Simulation summary

The band of the bend of OH bonded to Si (the highest in wavenumber of 3 such; one mode per cell) at the reacting site after the step O-H* + SiMe3Cl → O-SiMe3* + HCl on a-SiO₂ (4.1 OH/nm²) (1.5 nm² cell) was studied in DFT (PBEsol) (remark: not checked against measurements; one small patch, and a learned potential made the glass; the product may have lower forms), where its infrared intensity (per cell, field normal to the surface) equals 13 km/mol.

Within DFT (PBEsol), the band of the Si-H stretch of SiH bonded to three Si (one mode per cell) at the reacting site after the step Si-H* + HfCp(NMe2)3 → Si-Hf(C5H5)(NMe2)2* + HNMe2 on Si(100)-(2×1), with one H on each dimer atom (1.2 nm² cell) (remark: not checked against measurements; the product may have lower forms) is found to have an infrared intensity (per cell, field normal to the surface) of 11 km/mol.